DFT results

According to DFT-r2SCAN, Y4Pd12Cu (Im-3m) has a closest Pd–Cu contact distance of 2.41 Å, a distance between nearest palladium atoms of 2.75 Å and a closest Y–Pd contact distance of 2.96 Å.
According to DFT-r2SCAN, Pt4GaBi5 (C2/m) has a hyperbolic bandwidth of 0.00 eV and a ⟨ε_2^inter⟩ (800–2500 nm) of 43.
At the DFT-HSE06 level, HgGa2Cl8 (C2/m) shows a calculated minimum direct energy gap of 4.03 eV, a calculated band gap including spin-orbit coupling of 4.00 eV and a calculated minimum vertical band gap in the presence of SOC of 4.00 eV.
According to DFT-r2SCAN, magnesium iron hydride (Fm-3m) has a r2SCAN E_g w/o SOC of 2.48 eV.
At the DFT-r2SCAN level, Ba2RhZn3 (Fmmm) shows a λ_dip (reflectance) of 470 nm and a reflectance at the dip of 51 %.
At the DFT-HSE06 level, Sr2MgPd3Sb4 (P-4m2) shows a calculated VBM–CBM gap of 0.00 eV.
At the DFT-r2SCAN level, Cu4Zn2Ge (Cmmm) shows a real part of the dielectric function at 633 nm of -18 and an imaginary part of the relative permittivity at 633 nm of 16.
According to r2SCAN+U, Ba2CrAmO6 (Fm-3m) has an effective mass of electrons of 2.00 m0.
At the DFT-r2SCAN level, potassium hydrogen disulfate (P2_1/c) shows an O 2p orbital occupancy per atom of 4.8 and an occupied O 2p band center relative to the valence band maximum of -2.87 eV.
According to DFT-r2SCAN, Y2RhIn (P4/mmm) has a free-carrier plasma energy without interband screening of 4.22 eV, a lowest of the three principal unscreened plasma energies of 2.84 eV, a lowest plasmon frequency of 12.30 eV, a percentage of solar radiation absorbed by an opaque slab of 44 %, a visible transmittance T_vis at a film thickness of 10 nm of 31 % and a hyperbolic bandwidth of 0.00 eV.
According to DFT-HSE06, Ag3PdCl6F2 (C2/m) has a magnitude of the largest Ag magnetic moment within atomic spheres of 0.39 μ_B and a magnitude of the largest F magnetic moment within atomic spheres of 0.12 μ_B.
According to DFT-r2SCAN, Ba2CaPtO6 (Fm-3m) has a second-order elastic constant C11 of 241 GPa, a second-order elastic constant C12 of 60.3 GPa and a second-order elastic constant C44 of 50.6 GPa.
At the DFT-r2SCAN level, Pd4SnSe8 (F-43m) shows a cell volume per atom of 24.0 A^3/atom.
According to DFT-r2SCAN, Sr2PtO3 (Immm) has a strontium electric field gradient (V_zz) of -1.47 ×10²¹ V/m², a quadrupole asymmetry parameter for strontium of 0.43, a Sr quadrupolar coupling constant C_Q (absolute value) of 10.9 MHz and a highest nuclear quadrupole resonance frequency of strontium of 1.78 MHz.
At the DFT-r2SCAN level, FeNi2Au (I4/mmm) shows a resistivity–mean free path product along the worst axis of 10.9 ×10⁻¹⁶ Ω m² and a current spin polarization of 53 %.
According to r2SCAN shifted to the HSE06 gap, SrCu2SiS4 (I-42m) has a calculated absorption onset relative to the band gap of 0.69 eV, an E_onset (direct absorption, α = 10/μm) of 3.67 eV, a direct-transition absorption coefficient α(589 nm) of 0.00 per μm and a maximum theoretical PV efficiency for a 0.5-micrometer-thick absorber (direct absorption only) of 2.5 %.
According to DFT-r2SCAN, Ti2FeNiRh2Al2 (P-4m2) has a magnetic moment per atom of 0.00 μB/atom.
At the DFT-r2SCAN level, RbBiCu2F8 (I422) shows a convex hull distance ΔE_hull of 30 meV atom⁻¹, a crystal binding energy relative to isolated atoms of 3.78 eV per atom, a D_calc of 5.31 g/cc and a formation energy per atom including spin-orbit coupling of -2.239 eV per atom.
According to r2SCAN+U, FeSb4O12 (P1) has an O 2p orbital occupancy per atom of 5.0 and an occupied O 2p band center relative to the valence band maximum of -2.41 eV.
According to r2SCAN+rVV10, C24H37AuCl4O10 (P-1) has a convex hull distance ΔE_hull of 211 meV atom⁻¹, a crystal binding energy relative to isolated atoms of 4.42 eV per atom, a D_calc of 1.95 g/cc and a formation energy per atom including spin-orbit coupling of -0.359 eV per atom.
According to r2SCAN shifted to the HSE06 gap, TbYO2(OH)2 (Pm) has a refractive index along c* at a wavelength of 589 nm of 1.82, a b-axis refractive index at 589 nm of 1.87 and a refractive index at 589 nm for light polarized along a of 1.88.
At the DFT-r2SCAN level, La3Zn4Ga4 (Immm) shows a mean Bader basin volume V_Bader of La of 23.9 Å^3, a mean Bader basin volume V_Bader of Zn of 19.4 Å^3 and a mean Bader basin volume V_Bader of Ga of 22.8 Å^3.
At the DFT-r2SCAN level, Ta4Al5 (I4/mmm) shows a ⟨ε_2^inter⟩ (800–2500 nm) of 41.
At the r2SCAN+rVV10 level, NiRhSe4 (P2/m) shows a closest Ni–Se contact distance of 2.38 Å and a closest Rh–Se contact distance of 2.45 Å.